Computed values

Task: estimate the optB88-vdW//rev-vdW-DF2 result for CH on Al-terminated ZrAl3(110) with the ZrAl₃-type (D0₂₃) structure (remark: the same calculation in rev-vdW-DF2 missed its lab check).
Answer: formation energy with CH4(g) and H2(g) as reference states 0.99 eV

Q: What does r2SCAN+rVV10 with PBEsol's Born charges and ε∞ give for (Ca, Hf) co-substituted perovskite SrTiO3 (4 Ca on Sr sites and 4 Hf on Ti sites per 8 formula units) (single SQS cell clamped at its stress-free shape and volume, P1 space group, pseudocubic setting with a ≤ b ≤ c, one domain, T = 0 K) (remark: this method missed its lab check; the perovskite cell's tilts and polarity may come from its cation order; the cell is polar, so this may be a frozen ferroelectric's response; omits the quantum motion that keeps real SrTiO3 non-polar)?
A: The lowest eigenvalue of ε(0) is 44.9, the middle eigenvalue of the static dielectric tensor is 55.0 and the largest principal static dielectric constant is 92.9.

Task: estimate the B3LYP-D4/C-PCM result for the aqueous oxidation of the Si-H bond of Si-H on the dimer of a nine-atom cage cut from Si(100) and capped with H (a cluster model of silicon) by H2SO5 (3 further explicit waters, etchant at 1 mol/L, its parts already together, one-step oxidation) (remark: this method missed its lab check; B3LYP-D4 and ωB97M-V disagree, so the saddle may be misplaced).
Answer: ΔG at 25 °C from the lower to the upper of the two points defining the ωB97M-V barrier 97.7 kJ/mol

Task: estimate the rev-vdW-DF2 with spin-orbit coupling result for a bilayer of PtSSe (Se-Pt-S from the bottom) on PtSe2 in AbC AcB stacking (stacking order: bottom → top, anions: uppercase, in-plane lattices: strained to match) (remark: not checked against measurements).
Answer: E_VBM relative to the top-surface vacuum level, at k = Γ + 0.24(K − Γ) -5.919 eV, projected weight of the highest-energy valence band state on layer 1 from the bottom 63 %, projected weight of the highest-energy valence band state on layer 2 from the bottom 37 %, energy of the conduction band bottom at 0.50 of the Γ-to-M distance, measured from the vacuum level above -5.310 eV, proportion of the conduction-band-edge state localised in layer 1 from the bottom 51 % and proportion of the conduction-band-edge state localised in layer 2 from the bottom 49 %